First-principles data

crystal	system	theory	remark	result
elementary step WOF₄* → WF₄* + O* on the Si termination of tetragonal WSi₂(112) at 7.2 nm⁻² H precoverage	1.24 nm² surface supercell	RPBE//rev-vdW-DF2	DFT didn't follow the whole path	activation barrier relative to the adsorbed reactant 1.90 eV; apparent activation energy relative to the gas-phase reactant 1.96 eV
surface reaction Mo(C₆H₆)₂* → Mo(cyclo[CCHCHCHCHCH])(C₆H₆)* + H* on Mo(110) precovered to 9.1 × 10¹⁴ CO per cm²	1.75 nm² surface supercell	rev-vdW-DF2	this method missed its lab check on clean surfaces' barriers; the program warned about an electronic state; the barrier may be too low, as DFT didn't follow the whole path; DFT didn't follow the whole path	activation barrier relative to the adsorbed reactant 0.87 eV
reaction Ru(hfac)2(CO)2* → Ru(CF3C(O)CC(CF3)O)(hfac)(CO)2* + H* on Ru(0001) precovered with 0.6 hfac per nm²	1.59 nm² cell, hfac: hexafluoroacetylacetonate	RPBE//rev-vdW-DF2	an adsorbed state may be short-lived; the reactant is unbound in this method, so this means little	activation barrier relative to the adsorbed reactant 1.06 eV
reaction AlH3(N(CH3)3)* → AlH2(N(CH3)3)* + H* on Al-terminated Al3Ta(110) precovered with 7.2 CH3 per nm²	1.4 nm² surface supercell	RPBE//rev-vdW-DF2	an adsorbed state may be short-lived; the layer has a lower arrangement that the search missed; only an estimate, as no saddle converged; the reactant is unbound in this method, so this means little	activation barrier relative to the adsorbed reactant 0.12 eV
NH₂NH* → NH₂* + NH* on Pt(111)	-	optB88-vdW//rev-vdW-DF2	the same calculation in rev-vdW-DF2 missed its lab check	activation barrier relative to the adsorbed reactant 0.91 eV
I elimination from SiIOC(CH₃)(CHC(CH₃)(O))* on Ni/Si-terminated NiSi(010), lattice axes ordered b < a < c, yielding SiOC(CH₃)(CHC(CH₃)(O))* + I*	-	r²SCAN+rVV10//rev-vdW-DF2	the same calculation in rev-vdW-DF2 missed its lab check; the saddle has no imaginary mode on a rigid slab	activation barrier relative to the adsorbed reactant 0.80 eV
I loss from AlI₃* to give AlI₂* and I* on the Al-terminated (110) facet of Al₃Ti already carrying 10.0 Cl adatoms per nm²	1.4 nm² surface supercell	rev-vdW-DF2	this method missed its lab check on clean surfaces' barriers; the surface itself rearranges; the layer has a lower arrangement that the search missed; may include a further rebuilding of the surface	activation barrier relative to the adsorbed reactant 1.37 eV
reaction Rh(C2H4)2(Cp)* → Rh(cyclo[CCHCHCHCH])(C2H4)2* + H* on Rh(111) precovered with 7.6 CO per nm²	1.57 nm² surface supercell	rev-vdW-DF2	this method missed its lab check on clean surfaces' barriers	activation barrier relative to the adsorbed reactant 0.91 eV; transition-state destabilization relative to the clean surface, both energies referenced to the gas (positive = less stable) -0.44 eV
the reaction MoO2Cl2* → MoO2Cl* + Cl* on Si-terminated Mo3Si(110) precovered with 11.8 O per nm²	1.35 nm² cell	RPBE//rev-vdW-DF2	the surface itself rearranges; the layer rearranges into a higher form than its reference, and a lower one may exist; it may split as it lands; the layer has a lower arrangement that the search missed; the reactant is unbound in this method, so this means little	activation barrier relative to the adsorbed reactant 0.74 eV
elementary step CH₃C(CH₃)NC(CH₃)NCH(CH₂)CH₂* + * → CH₃C(CH₂)NC(CH₃)NCH(CH₂)CH₂* + H* on NiAl(100) with Al termination	-	optB88-vdW//rev-vdW-DF2	the same calculation in rev-vdW-DF2 missed its lab check	activation barrier relative to the adsorbed reactant 1.23 eV
surface reaction SiBrCl₂(a) → SiCl₂(a) + Br(a) on the Si termination of HfSi(210) (unit cell axes b < c < a)	-	rev-vdW-DF2	this method missed its lab check	activation barrier relative to the adsorbed reactant 0.05 eV
reaction Cu(hfac)2* → Cu(hfac)* + hfac* on Al-terminated θ-CuAl2(001) precovered with 21.9 Cu per nm²	1.83 nm² cell, hfac: hexafluoroacetylacetonate	r²SCAN+rVV10//rev-vdW-DF2	the same calculation in rev-vdW-DF2 missed its lab check on clean surfaces' barriers; the surface itself rearranges; the layer rearranges into a lower form than its reference; it may split as it lands; counts from the reactant's rearranged layer; the layer is metastable; only an estimate, as no saddle converged	activation barrier relative to the adsorbed reactant 0.14 eV
CNH* → CN* + H* step on a η2-CuAl(001) slab with Al/Cu termination, Miller indices referred to axes b < c < a	-	r²SCAN+rVV10//rev-vdW-DF2	the same calculation in rev-vdW-DF2 missed its lab check	activation barrier relative to the adsorbed reactant 0.99 eV
H₂_ad → 2 H_ad on Ir(211) with a preadsorbed O layer of 9.1 atoms nm⁻²	1.09 nm² surface supercell	r²SCAN+rVV10//rev-vdW-DF2	the same calculation in rev-vdW-DF2 missed its lab check on clean surfaces' barriers; a pose with a barely broken bond is lower; an adsorbed state may be short-lived; the layer has a lower arrangement that the search missed; the search may have missed a lower arrangement of the layer; the saddle is mainly another motion than the bond's breaking; the top lies below the separated reactants or products	activation barrier relative to the adsorbed reactant -0.06 eV
elementary step CCHCHCHCC* → CCHCHCHC* + C* on RuAl(110) with mixed Al/Ru termination	-	optB88-vdW//rev-vdW-DF2	the same calculation in rev-vdW-DF2 missed its lab check	activation barrier relative to the adsorbed reactant 1.26 eV
reaction Ni(iPr-amd)* → Ni* + iPr-amd* on Al-terminated Ni2Al3(10-11)	iPr-amd: N,N'-diisopropylacetamidinate	r²SCAN+rVV10//rev-vdW-DF2	the same calculation in rev-vdW-DF2 missed its lab check	activation barrier relative to the adsorbed reactant 1.27 eV
surface reaction Si₃H₈(a) → SiH₃SiH₂(a) + SiH₃(a) on Si-terminated NbSi₂(10-12) with Br preadsorbed at 6.5 atoms nm⁻²	1.53 nm² surface supercell	optB88-vdW//rev-vdW-DF2	the same calculation in rev-vdW-DF2 missed its lab check on clean surfaces' barriers; the surface itself rearranges; an adsorbed state may be short-lived; the layer rearranges into a higher form than its reference, and a lower one may exist; only an estimate, as no saddle converged	activation barrier relative to the adsorbed reactant 2.53 eV
reaction SiH2SiH2* → 2 SiH2* on Sc/Si-terminated ScSi(010) (axes c < a < b)	-	optB88-vdW//rev-vdW-DF2	the same calculation in rev-vdW-DF2 missed its lab check	activation barrier relative to the adsorbed reactant 0.78 eV
Si₃H₈(ads) → SiH₃SiHSiH₃(ads) + H(ads) over Si-precovered (14.4 per nm²) Ru/Si-terminated RuSi(110) of the CsCl type	0.97 nm² surface supercell	rev-vdW-DF2	this method missed its lab check on clean surfaces' barriers; the surface itself rearranges	activation barrier relative to the adsorbed reactant 0.61 eV; ETS − E(separately adsorbed products) 1.13 eV; apparent activation energy relative to the gas-phase reactant 0.08 eV
fragmentation of surface-bound Mo(NH₃)(PF₃)₂ into surface-bound Mo(NH₃)(PF₃) and PF₃ on the (001) face of beta-Mo₂N terminated by molybdenum and nitrogen	-	RPBE//rev-vdW-DF2	the path may rise further; only an estimate, as no saddle converged; further bonds break past the saddle; the top lies below the separated reactants or products	activation barrier relative to the adsorbed reactant 0.00 eV
elementary step SiH₃CH₃* → SiH₂CH₃* + H* on the Si termination of tetragonal MoSi₂(112) at 6.5 nm⁻² Br precoverage	1.24 nm² surface supercell	optB88-vdW//rev-vdW-DF2	the same calculation in rev-vdW-DF2 missed its lab check on clean surfaces' barriers; the surface itself rearranges; the layer has a lower arrangement that the search missed; the layer rearranges into a higher form than its reference, and a lower one may exist	activation barrier relative to the adsorbed reactant 1.30 eV
F elimination from adsorbed SiH₂F to adsorbed SiH₂ on Si-terminated ZrSi₂(021) (lattice axes c < a < b)	-	rev-vdW-DF2	this method missed its lab check	activation barrier relative to the adsorbed reactant 0.72 eV
the reaction Si2Cl6* → SiCl2SiCl3* + Cl* on Co/Si-terminated CoSi(100) precovered with 1.3 iPr-amd per nm²	1.56 nm² cell, iPr-amd: N,N'-diisopropylacetamidinate	RPBE//rev-vdW-DF2	the reactant is unbound in this method, so this means little	activation barrier relative to the adsorbed reactant 0.08 eV
reaction CH₃* → CH₂* + H* on Al-terminated D023-ZrAl₃(110)	-	optB88-vdW//rev-vdW-DF2	the same calculation in rev-vdW-DF2 missed its lab check	activation barrier relative to the adsorbed reactant 1.35 eV